First-principles data

1. amorphous In-Ga-Zn oxide (In:Ga:Zn = 10:1:1), In atom (bonded to 6 O; 3.63 Å from the defect) at an O vacancy (charge 0; the missing O was bonded to 3 In; nearest metals In at 1.8 Å, In at 2.3 Å, In at 2.3 Å, In at 3.1 Å and In at 3.6 Å): LAK on r2SCAN geometries (remark: such values missed their lab check, which had only other elements; a learned potential made the glass; it may ionize in a larger cell) ¹¹⁵In NMR quadrupolar coupling parameter C_Q -226 MHz
2. amorphous InGaZnO4, In atom (bonded to 6 O at 2.11 to 2.29 Å), defect-free, quenched sample 8: LAK on r2SCAN geometries (remark: such values missed their lab check, which had only other elements; a learned potential made the glass) ¹¹⁵In NMR quadrupolar coupling parameter C_Q -185 MHz
3. amorphous In-Ga-Zn oxide (In:Ga:Zn = 2:1:2), In atom (neighbours O at 2.09, 2.11, 2.12, 2.19 and 2.24 Å; nearest metal Ga at 3.25 Å; 2.36 Å from the defect) at an O vacancy (charge +2; the missing O was bonded to 2 In, 1 Ga and 1 Zn; nearest metals Zn at 2.0 Å, Ga at 2.4 Å, In at 2.4 Å, In at 2.4 Å and Zn at 3.2 Å): r2SCAN meta-GGA (remark: such values missed their lab check, which had only other elements; a learned potential made the glass; includes a lasting rearrangement of the glass) ¹¹⁵In NMR quadrupolar coupling parameter C_Q 229 MHz, quadrupolar asymmetry 0.27
4. a-In–Ga–Zn–O with cation ratio In:Ga:Zn = 2:1:1, In atom (neighbours O at 2.08, 2.09, 2.12, 2.17 and 2.22 Å; nearest metal Zn at 3.02 Å; 2.47 Å from the defect) at an O vacancy (charge +2; the missing O was bonded to 2 In and 2 Ga; nearest metals In at 2.2 Å, In at 2.5 Å, Ga at 2.5 Å, Ga at 2.6 Å and In at 3.0 Å): r2SCAN meta-GGA (remark: such values missed their lab check, which had only other elements; a learned potential made the glass; includes a lasting rearrangement of the glass) ¹¹⁵In NMR quadrupolar coupling parameter C_Q -165 MHz, quadrupolar asymmetry 0.15
5. amorphous indium zinc oxide with an atomic In:Zn ratio of 2:1, In atom (bonded to 6 O at 2.11 to 2.31 Å), defect-free, melt-quenched sample 1: HSE06 on r2SCAN geometries (remark: such values missed their lab check, which had only other elements; a learned potential made the glass) ¹¹⁵In NMR quadrupolar coupling parameter C_Q 245 MHz
6. a-In–Ga–Zn–O with cation ratio In:Ga:Zn = 3:1:1, In atom (bonded to 5 O; to 6 O without the defect; 2.37 Å from the defect) at an O vacancy (charge +2; the missing O was bonded to 4 In; nearest metals In at 2.3 Å, In at 2.4 Å, In at 2.5 Å, In at 2.6 Å and In at 3.6 Å): r2SCAN meta-GGA (remark: such values missed their lab check, which had only other elements; a learned potential made the glass) ¹¹⁵In NMR quadrupolar coupling parameter C_Q -337 MHz, quadrupolar asymmetry 0.78
7. a-In–Ga–Zn–O with cation ratio In:Ga:Zn = 1:3:2, In atom (bonded to 5 O at 2.09 to 2.19 Å), defect-free, melt-quenched sample 2: r2SCAN meta-GGA (remark: such values missed their lab check, which had only other elements; a learned potential made the glass; the sign means little, as η is near 1) ¹¹⁵In NMR quadrupolar coupling parameter C_Q -94 MHz, quadrupolar asymmetry 0.94
8. amorphous In-Ga oxide (In:Ga = 1:2), In atom (with a share of the trapped electrons; neighbours O at 2.13, 2.15 and 2.36 Å; nearest metal Ga at 2.79 Å; 1.96 Å from the defect) at an O vacancy holding one H (charge -1; as H on metal; the missing O was bonded to 2 In and 1 Ga; nearest metals Ga at 1.5 Å, In at 2.0 Å, In at 2.4 Å, Ga at 3.0 Å and Ga at 3.4 Å): HSE06 on r2SCAN geometries (remark: such values missed their lab check, which had only other elements; a learned potential made the glass; metals trap two of the electrons, and in HSE06 such forms are almost never as stable as charge +1; the sign means little, as η is near 1) ¹¹⁵In NMR quadrupolar coupling parameter C_Q -417 MHz, quadrupolar asymmetry 0.98
9. a-In–Ga–Zn–O with cation ratio In:Ga:Zn = 2:1:3, In atom (with a share of the trapped electrons; neighbours O at 2.14, 2.21 and 2.30 Å; nearest metal Zn at 2.83 Å; 2.73 Å from the defect) at interstitial H (charge -1; as a hydroxyl; nearest metals Zn at 2.5 Å, Zn at 2.5 Å, Zn at 2.6 Å, In at 2.7 Å and In at 2.7 Å): HSE06 on r2SCAN geometries (remark: such values missed their lab check, which had only other elements; a learned potential made the glass; metals trap two of the electrons, and in HSE06 such forms are almost never as stable as charge +1; includes a lasting rearrangement of the glass) ¹¹⁵In NMR quadrupolar coupling parameter C_Q -401 MHz, quadrupolar asymmetry 0.20
10. a-In–Ga–Zn–O with cation ratio In:Ga:Zn = 4:1:1, In atom (bonded to 6 O; to 5 O without the defect; 3.98 Å from the defect) at an O vacancy holding two H (charge 0; as two H on metals; the missing O was bonded to 4 In; nearest metals In at 2.2 Å, In at 2.2 Å, In at 2.2 Å, In at 2.3 Å and In at 3.7 Å): LAK on r2SCAN geometries (remark: such values missed their lab check, which had only other elements; a learned potential made the glass; includes a lasting rearrangement of the glass) ¹¹⁵In NMR quadrupolar coupling parameter C_Q -178 MHz
11. amorphous In-Ga-Zn oxide (In:Ga:Zn = 3:2:1), In atom (with a share of the trapped electrons; neighbours O at 2.16, 2.18, 2.21 and 2.37 Å; nearest metal In at 2.92 Å; 2.87 Å from the defect) at interstitial H (charge -1; as a hydroxyl; nearest metals Ga at 2.4 Å, In at 2.8 Å, In at 2.9 Å, In at 3.1 Å and Ga at 3.1 Å): HSE06 on r2SCAN geometries (remark: such values missed their lab check, which had only other elements; a learned potential made the glass; metals trap two of the electrons, and in HSE06 such forms are almost never as stable as charge +1; includes a lasting rearrangement of the glass) ¹¹⁵In NMR quadrupolar coupling parameter C_Q 200 MHz, quadrupolar asymmetry 0.80
12. amorphous indium zinc oxide with an atomic In:Zn ratio of 1:3, In atom (bonded to 6 O; 2.53 Å from the defect) at interstitial H (charge +1; as a hydroxyl; nearest metals Zn at 2.4 Å, Zn at 2.4 Å, Zn at 2.4 Å, In at 2.5 Å and In at 2.7 Å): r2SCAN meta-GGA (remark: such values missed their lab check, which had only other elements; a learned potential made the glass) ¹¹⁵In NMR quadrupolar coupling parameter C_Q -212 MHz, quadrupolar asymmetry 0.85